Calculated properties

Task: estimate the r²SCAN on r²SCAN+rVV10 geometries result for a surface O atom (bonded to Si, and to Sn of the adsorbate; 0.4 Å below the adsorbate-free surface's top heavy atom) beside the adsorbed product of the step O-Sn(NMe2)3* + NH3 → O-Sn(NH2)(NMe2)2* + HNMe2 (earlier: Sn(NMe2)4 binds at O-H and loses NMe2 as HNMe2) on low-cristobalite SiO2 (101) facet terminated by single silanols at 4.9/nm² (surface concentration Γ = 0.61 nm⁻²) (remark: the product may have lower forms).
Answer: ground-state Bader charge of O -1.49 e and QTAIM charge of O in the presence of the core hole, including the hole's charge -0.85 e

Task: estimate the r²SCAN+rVV10 result for 2-atom tin cluster on the (100) surface of copper (most stable flat-lying geometry).
Answer: d_min(Sn-Sn) in the cluster 2.93 angstrom, d_min(Cu_surf) 2.58 angstrom, net Bader charge of the cluster 0.40 e, Σm_Hirshfeld over the cluster atoms (spin only) 0.0 μ_B and adhesion energy from a single-point free-cluster reference at the supported geometry (positive if bound) 5.73 eV

Task: estimate the ωB97M-V//PBE0-D3(BJ) result for the gas-phase reaction Pd(PF3)2 → Pd(PF3) + PF3 (remark: not checked against measurements).
Answer: DH_298 (bond dissociation enthalpy) 111.1 kJ/mol, free energy change ΔG for the reaction at 298 K, 1 bar 69 kJ/mol, free energy change ΔG for the reaction at 500 K, 1 bar 38 kJ/mol and free energy change ΔG for the reaction at 700 K, 1 bar 7 kJ/mol

Task: estimate the PBEsol result for adsorbed Al cluster of size n = 5 on Al(111) (putative global minimum, unreacted with the surface) (remark: the same calculation in r2SCAN+rVV10 missed its lab check).
Answer: energy gain per atom on clustering of isolated adatoms (positive if clustering is favourable) 0.46 eV, energy required to detach a single atom from the cluster onto the bare surface as an isolated adatom 0.66 eV, energy per atom relative to the bulk metal 0.37 eV, average binding energy per atom of the supported cluster, free-atom reference (positive = bound) 3.44 eV and energy to split into supported clusters of 3 and 2 atoms 0.88 eV